Calculated properties

- Pd10Ba2H [Cmm2, orthorhombic]: RPBE (remark: −1.27 eV and −0.64 eV on other faces) RPBE adsorption energy of H relative to that of O -0.62 eV